First-principles data

A chromium-for-hafnium substitution in tetragonal HfSrO3 (space group I4/mcm) was studied in r2SCAN, against HSE06's band edges, where its donor level below the CBM equals 4.26 eV, its acceptor ionization energy ΔE_A from the valence band edge equals 2.15 eV and its deepest defect energy level (above the VBM or below the CBM, whichever is closer) equals 2.15 eV.
The (10-10) surface of C14 SrMg2 (space group P63/mmc) was studied in r²SCAN, where its work function equals 2.8 eV.
Within r²SCAN, the strontium lead oxide Sr9Pb3O2 (space group P-3m1) is found to have a formation energy of -1.3 eV atom⁻¹.
Within r²SCAN, intermetallic Mn2Fe3Al4 (space group P-3m1) is found to have a mean E_vac for a set of vacancies of 0.29 eV.
Ca5Si2N6 (space group C2/m) was studied in r²SCAN, where its magnetic moment per atom equals 0.0 μ_B/atom.
Cu2InAlSe2S2 (space group C2) was studied in r²SCAN, where its V/N equals 21 Å³/atom.
Bi2OF4 (space group C2/c) was studied in r²SCAN, where its r2SCAN electronic dielectric constant equals 3.80.
Within HSE06 with spin-orbit coupling, the scandium indium sulfide ScInS3 (space group Fddd) is found to have a calculated E_g of 2.1 eV.
Within DD-r2SCANH with spin-orbit coupling, ZnMgTeSe (space group R3m) is found to have a calculated E_g of 2.8 eV.
CdCu2SiTe2Se2 (space group C2) was studied in r2SCAN+rVV10, where its D_calc equals 5.72 g/cm^3, its signed distance to the hull of all other phases (positive above) equals 24 meV atom⁻¹ and its atomization energy per atom equals 3.42 eV atom⁻¹.
Within r2SCAN+rVV10, the copper beryllium gallium telluride CuBe2GaTe4 (space group I-4) is found to have a formation energy of -0.4 eV atom⁻¹.
Ba2ZnTeO6 (space group Fm-3m) was studied in PBEsol, where its D_calc equals 7.02 g/cm^3 and its signed distance to the hull of all other phases (positive above) equals -37 meV atom⁻¹.
intermetallic Nb26Ag (space group Im-3m) (spin-restricted) was studied in r²SCAN, where its calculated E_g equals 0.0 eV.
intermetallic Hg8Bi (space group P-1) was studied in LDA, where its modulus of rigidity equals 8 GPa and its tensile modulus equals 22 GPa.
Within r2SCAN+D4, ZrP2O6F2 (space group P-3m1) is found to have a formation energy of -3.0 eV atom⁻¹.
A (0001)-oriented surface of InZr2C MAX phase (space group P63/mmc) (slab: large) was studied in RPBE, where its DFT-RPBE adsorption energy E_ads of F equals -2.764 eV.